{"compound": "t-phase HfO2 (P42/nmc) with 6.25 cation % Y filled layer by layer into adjacent cation planes stacked along [010] of the polar phase and compensating vacancies at 1.56% of the O positions", "system": "stress-free, Hf30Y2O63 cell", "method": "r2SCAN+rVV10", "remark": "the tetragonal cell is distorted, and is tetragonal only on average; the cell is held, and may deform if free", "effective polar phonon frequency [cm-1]": 144}